Q: What does transition-state theory on PBEsol give for a lone In adatom on stepped Pt(111) at the B step (triangular microfacet) (remark: the same calculation in r2SCAN+rVV10 missed its lab check on barriers; only a scale, as the barrier is under 3 kT)?
A: The rate per path of hopping on the terrace (250 °C) is 1e+11 s⁻¹ and the rate per path of hopping on the terrace (400 °C) is 1.9e+11 s⁻¹.

Task: estimate the transition-state theory on r²SCAN+rVV10 result for a single Hf atom adsorbed at a close-packed step of W(110) (remark: this method missed its lab check on barriers; the program warned about an electronic state; the slab's magnetism may be an artefact).
Answer: rate per path of hopping on the terrace (25 °C) 1000 s⁻¹, rate per path of hopping on the terrace (100 °C) 69000 s⁻¹, rate per path of hopping on the terrace (250 °C) 8.6e+06 s⁻¹ and rate per path of hopping on the terrace (400 °C) 1.2e+08 s⁻¹

Q: What does transition-state theory on PBEsol with r²SCAN+rVV10's prefactor give for a single In adatom at an A step (with a square microfacet) of Ir(111) (remark: the same calculation in r2SCAN+rVV10 missed its lab check on barriers; only a scale, as the barrier is under 3 kT)?
A: The rate per path of hopping on the terrace (25 °C) is 8.4e+10 s⁻¹, the rate per path of hopping on the terrace (100 °C) is 1.4e+11 s⁻¹, the rate per path of hopping on the terrace (250 °C) is 2.5e+11 s⁻¹ and the rate per path of hopping on the terrace (400 °C) is 3.4e+11 s⁻¹.

Q: What does transition-state theory on PBEsol with r²SCAN+rVV10's prefactor give for a single Al adatom at an A-type step on Al(111) with 50% Cu in the edge row, at every other site (remark: the same calculation in r2SCAN+rVV10 missed its lab check on barriers; the added element's arrangement is assumed)?
A: The rate per path of hopping on the terrace (25 °C) is 1.3e+11 s⁻¹.

Q: What does transition-state theory on PBEsol give for a single Mg adatom at an A step (with a square microfacet) of Hf(0001) (remark: the same calculation in r2SCAN+rVV10 missed its lab check on barriers; only a scale, as the barrier is under 3 kT)?
A: The rate per path of hopping on the terrace (100 °C) is 2.3e+11 s⁻¹, the rate per path of hopping on the terrace (250 °C) is 4.6e+11 s⁻¹ and the rate per path of hopping on the terrace (400 °C) is 6.9e+11 s⁻¹.

Task: estimate the transition-state theory on r²SCAN+rVV10 with PBEsol's prefactor result for a single Bi adatom at an A step (with a square microfacet) of Ru(0001) (remark: this method missed its lab check on barriers; the slab's magnetism may be an artefact; only a scale, as the barrier is under 3 kT).
Answer: rate per path of hopping on the terrace (400 °C) 9.4e+10 s⁻¹

Task: estimate the transition-state theory on RPBE with PBEsol's prefactor result for a single Fe adatom at a type-A step edge (square microfacet) of Pd(111) (remark: the same calculation in r2SCAN+rVV10 missed its lab check on barriers; the adatom is metastable, as it's lower once it enters or rearranges the surface; the slab's magnetism may be an artefact).
Answer: rate per path of hopping on the terrace (25 °C) 3.8e+10 s⁻¹ and rate per path of hopping on the terrace (100 °C) 9.2e+10 s⁻¹

Q: What does transition-state theory on r²SCAN+rVV10 with PBEsol's prefactor give for a lone Zr adatom on stepped Rh(111) at the B step (triangular microfacet) (remark: this method missed its lab check on barriers; the slab's magnetism may be an artefact)?
A: The rate per path of hopping on the terrace (25 °C) is 1.7e+07 s⁻¹, the rate per path of hopping on the terrace (100 °C) is 1.8e+08 s⁻¹, the rate per path of hopping on the terrace (250 °C) is 2.6e+09 s⁻¹ and the rate per path of hopping on the terrace (400 °C) is 1.2e+10 s⁻¹.

Q: What does transition-state theory on RPBE with PBEsol's prefactor give for a lone Co adatom on stepped Ti(0001) at the B step (triangular microfacet) (remark: the same calculation in r2SCAN+rVV10 missed its lab check on barriers; only a scale, as the barrier is under 3 kT)?
A: The rate per path of hopping on the terrace (400 °C) is 1.6e+11 s⁻¹.

Q: What does transition-state theory on PBEsol with r²SCAN+rVV10's prefactor give for a single Sb adatom at an A step (with a square microfacet) of Cu(111) (remark: the same calculation in r2SCAN+rVV10 missed its lab check on barriers; only a scale, as the barrier is under 3 kT)?
A: The rate per path of hopping on the terrace (25 °C) is 2.4e+11 s⁻¹, the rate per path of hopping on the terrace (100 °C) is 3.5e+11 s⁻¹, the rate per path of hopping on the terrace (250 °C) is 5.5e+11 s⁻¹ and the rate per path of hopping on the terrace (400 °C) is 7e+11 s⁻¹.

Task: estimate the transition-state theory on PBEsol with r²SCAN+rVV10's prefactor result for a single Ag adatom at a type-A step edge (square microfacet) of Os(0001) (remark: the same calculation in r2SCAN+rVV10 missed its lab check on barriers).
Answer: rate per path of hopping on the terrace (25 °C) 2e+10 s⁻¹ and rate per path of hopping on the terrace (100 °C) 4.5e+10 s⁻¹

Q: What does transition-state theory on PBEsol with r²SCAN+rVV10's prefactor give for a lone Au adatom on stepped Ag(111) at the B step (triangular microfacet) (remark: the same calculation in r2SCAN+rVV10 missed its lab check on barriers)?
A: The rate per path of hopping on the terrace (25 °C) is 4.3e+10 s⁻¹.

Q: What does transition-state theory on PBEsol with r²SCAN+rVV10's prefactor give for a single Ag atom adsorbed at a close-packed step of Au(100) (remark: the same calculation in r2SCAN+rVV10 missed its lab check on barriers)?
A: The rate per path of hopping on the terrace (25 °C) is 140 s⁻¹, the rate per path of hopping on the terrace (100 °C) is 16000 s⁻¹, the rate per path of hopping on the terrace (250 °C) is 3.7e+06 s⁻¹ and the rate per path of hopping on the terrace (400 °C) is 7.5e+07 s⁻¹.